Formula & Space group & Theory & Energy of formation [eV per atom] \\
\hline
BaPbSe$_{2}$ & I4$_{1}$/amd, tetragonal & r2SCAN+rVV10 & -1.51 \\
Hf$_{2}$Zr$_{5}$Ti$_{2}$O$_{9}$ & P31m, trigonal & r2SCAN+U & -2.86 \\